Y2O2Te in P-3m1 | r2SCAN+rVV10 | ρ_calc 5.96 g cm⁻³ | atomization energy per atom 6.59 eV/atom